With r2SCAN, we obtain for Al5As4Sb (space group I-4) (+1.6% axial strain along [001] at fixed cross-section) a mean NN distance of 2.493 Å, a shortest As–neighbor distance in the first coordination shell of 2.473 Å and a maximum distance from As to its first-shell neighbors of 2.488 Å.